hydroxyl-covered wurtzite-type ZnO(0001) bearing 5.6 bridge-bonded OH groups per square nanometer, surface Zn atom (bonded to 3 O, and to F of the adsorbate; 1.4 Å below the adsorbate-free surface's top heavy atom) beside reacted ClF3 (split into ClF2 (on O and Zn) and F (on Zn)), adsorption density 0.92 nm⁻²
functional: r2SCAN ΔSCF on r2SCAN+rVV10 geometries
remark: its lab check passed, but had no case like this; the slab has an unscreened polarization field; the slab's own field lowers the top's lines by roughly 0.2 eV against the substrate's; its calibration, in a metal, may not carry over; other products may be lower
binding energy E$_b$ of the zinc 2p3/2 level with respect to the vacuum level of the surface without adsorbates (calibrated to one measured line): 1024.45 eV